First-principles data

Q: What does RPBE give for N at the Σ7 (111) twist grain boundary in fcc Cu (one solute atom per 1.16 nm²) (remark: the same calculation in r2SCAN missed its lab check)?
A: The min E_seg vs. interstitial solute in bulk Cu (E_seg < 0: segregation favored) is -0.54 eV.